Calculated properties

* vacant In site near the interface of HfO2 with In-terminated InAs(001), at a depth of 1.0 Å in InAs from interface 2 with HfO2, bottom InAs(001) face with cation termination, site with bonds to 2 As and 2 O: hybrid DFT (HSE06) (remark: one site in one model; one charge is only metastable; the defect moves or rebonds away from this site; this method missed its lab check) Et − Ev (+3/+2), InAs 0.55 eV, (+3/+2) charge transition level below the CBM of InAs -0.30 eV, defect level (+3/+2) above EV of a-HfO2 2.69 eV, depth of the (+3/+2) defect level below the conduction band edge of amorphous HfO2 2.86 eV, Et − Ev (+3/+1), InAs 0.28 eV, (+3/+1) charge transition level below the CBM of InAs -0.04 eV